| formula | symmetry | case | functional | density of states within about 0.4 eV of the Fermi energy [states/eV per atom] | E_strain [meV atom⁻¹] | σ (uniaxial, tension positive) [GPa] |
|---|---|---|---|---|---|---|
| SnGeSi₄ | P3m1, No. 156 | [0001] axis strained uniaxially by +0.8% | LDA | 0.087 | 0.702 | 1.256 |